Y₃CuGeS₇ [P6₃], Se(S) (site 2 of 3), 1 in 28 / LDA (remark: doubtful: it includes the strain energy of another functional's geometry) / substitution energy 0.68 eV
Ba3UAgS6 [R-3c] / HSE06 / largest spin moment on one atom 1.113 μB
LaAu₃In₄ [P4/mmm], Pt(Au) (5-fold site), 1 in 12 / r2SCAN / density of states within about 0.4 eV of the Fermi level 0.416 states/eV per atom
LaCeInGe2 [Cmmm] / PBEsol+SOC / calculated band gap 0.00 eV